Calculated properties

An In atom (bonded to 5 O; 3.50 Å from the defect) at an O vacancy (charge +2; the missing O was bonded to 3 Ga; nearest metals Ga at 1.9 Å, Ga at 2.1 Å, Ga at 2.4 Å, Ga at 3.1 Å and In at 3.3 Å) in amorphous InGaO_x (In/Ga = 1/2) was studied in LAK on r²SCAN geometries (remark: such values missed their lab check, which had only other elements; a learned potential made the glass), where its quadrupole coupling C_Q of ¹¹⁵In equals 208 MHz. An In atom (bonded to 5 O at 2.08 to 2.27 Å) in amorphous phase of In-Ga-Zn-O with 2:1:2 cation stoichiometry (defect-free, melt-quenched sample 7) was studied in LAK on r²SCAN geometries (remark: such values missed their lab check, which had only other elements; a learned potential made the glass), where its quadrupole coupling C_Q of ¹¹⁵In equals 128 MHz. Within r²SCAN with semicore states, an In atom (bonded to 6 O at 2.12 to 2.31 Å) in In2O3 (amorphous) (defect-free, melt-quenched sample 7) (remark: such values missed their lab check, which had only other elements; a learned potential made the glass) is found to have a quadrupole coupling C_Q of ¹¹⁵In of 143 MHz. An In atom (bonded to 6 O at 2.01 to 2.58 Å) in amorphous InZnO_x (In/Zn = 2/1) (defect-free, melt-quenched sample 8) was studied in r²SCAN with semicore states (remark: such values missed their lab check, which had only other elements; a learned potential made the glass; the sign means little, as η is near 1), where its quadrupole coupling C_Q of ¹¹⁵In equals -363 MHz. Within HSE06 on r²SCAN geometries, an In atom (bonded to 5 O and 1 H; to 6 O without the defect; 1.95 Å from the defect) at an O vacancy holding one H (charge -1; as H on metal; the missing O was bonded to 2 In and 1 Ga; nearest metals In at 1.9 Å, In at 2.1 Å, Ga at 2.4 Å, Ga at 3.3 Å and Ga at 3.4 Å) in amorphous phase of In-Ga-Zn-O with 3:2:1 cation stoichiometry (remark: such values missed their lab check, which had only other elements; a learned potential made the glass; it may ionize in a larger cell; metals trap two of the electrons, and in HSE06 such forms are almost never as stable as charge +1) is found to have a quadrupole coupling C_Q of ¹¹⁵In of 93 MHz. Within LAK on r²SCAN geometries, an In atom (bonded to 6 O; 3.24 Å from the defect) at interstitial H (charge -1; as H on metal; nearest metals Zn at 1.7 Å, In at 1.9 Å, In at 2.8 Å, Zn at 2.8 Å and Zn at 2.9 Å) in amorphous InZnO_x (In/Zn = 1/5) (remark: such values missed their lab check, which had only other elements; a learned potential made the glass; usually not the lowest form at this charge) is found to have a quadrupole coupling C_Q of ¹¹⁵In of 210 MHz. Within HSE06 on r²SCAN geometries, an In atom (bonded to 5 O; 3.71 Å from the defect) at an O vacancy (charge +2; the missing O was bonded to 3 Ga; nearest metals Ga at 2.0 Å, Ga at 2.2 Å, Ga at 2.3 Å, Ga at 3.2 Å and In at 3.5 Å) in amorphous In-Ga oxide (In:Ga = 1:1) (remark: such values missed their lab check, which had only other elements; a learned potential made the glass) is found to have a quadrupole coupling C_Q of ¹¹⁵In of 204 MHz. An In atom (bonded to 5 O; 2.79 Å from the defect) at an O vacancy with one H 2.7 Å away (charge -1; as H on metal; the missing O was bonded to 4 In; the metals nearest to the vacant site are In at 1.9 Å, In at 2.3 Å, In at 2.6 Å, In at 2.7 Å and In at 2.8 Å) in amorphous In-Ga-Zn oxide (In:Ga:Zn = 3:1:1) was studied in r2SCAN (remark: such values missed their lab check, which had only other elements; a learned potential made the glass; it may ionize in a larger cell; metals trap two of the electrons, and in HSE06 such forms are almost never as stable as charge +1), where its quadrupole coupling C_Q of ¹¹⁵In equals -223 MHz and its field-gradient asymmetry η equals 0.67.